SCAN gives Mg2HfZrTi2O10 (Cm, #8) (remark: doubtful: it includes the strain energy of another functional's geometry) a mixing enthalpy with respect to Amm2 MgZrTiO5 and Amm2 MgHfTiO5 of 0.149 meV per atom.